First-principles data

Within r2SCAN, V(Ba)× in BaCoOS (Cmcm, orthorhombic) (Ba-rich) is found to have a defect formation enthalpy ΔHf of 5.41 eV.

V(O)× in monoclinic ZrO2 (lattice site 4e, (x, y, z) = (0.05, 0.74, 0.52), at the O-rich chemical potential) was studied in r2SCAN, where its defect formation enthalpy ΔHf equals 6.49 eV.